formula & symmetry & case & theory & remark & surface energy γ [J m-2] & measured \\
\hline
orthorhombic IrO₅W(110) & Amm2, orthorhombic & 5.5 Å thin film & PBE & - & 0.7 & - \\
monoclinic CoGeNiSi(100) & P2₁, monoclinic & 9.2 Å thin film & r2SCAN & doubtful: it includes the strain energy of another functional's geometry & 1.3 & - \\
phenacite-type trigermanium tetranitride(0001) & - & 6.2 Å thin film & PBE+D3 & doubtful: it includes the strain energy of another functional's geometry & 2.0 & - \\
monoclinic GeNi₂Si(100) & P2₁, monoclinic & 9.3 Å thin film & PET-OMat-S (machine-learned potential) & - & 0.6 & - \\
δ-tungsten mononitride(112̄0) & - & 4.3 Å thin film & PBEsol & - & 2.3 & - \\
hexagonal MoRu₃(0001) & P6₃/mmc, hexagonal & 12.9 Å thin film & r2SCAN & - & 2.5 & - \\
hexagonal CoRe₃(101̄0) & P6₃/mmc, hexagonal & 4.6 Å thin film & PBE & doubtful: it includes the strain energy of another functional's geometry & 3.2 & - \\
monoclinic CdO₅Se₂(001) & C2/c, monoclinic & 7.8 Å thin film & PET-MAD-S 1.6 (machine-learned potential) & - & 0.3 & - \\
orthorhombic BIn₂Sb₃(100) & Imm2, orthorhombic & 8.4 Å thin film & PBEsol & - & 0.4 & - \\
MgS2 & R-3m & (11-20) surface, 10.0 Å film & r2SCAN+D4 & doubtful: it includes the strain energy of another functional's geometry & 0.8 & - \\
tetragonal dicopper sulfide(001) & P4₃2₁2, tetragonal & 7.8 Å thin film & PET-OMAD-S (machine-learned potential) & - & 0.6 & - \\
bcc elemental iron(111) & Im3̄m, cubic & 7.2 Å thin film & WC & doubtful: it includes the strain energy of another functional's geometry & 3.2 & Fe (Im-3m): mean surface energy 1.95 J/m² \\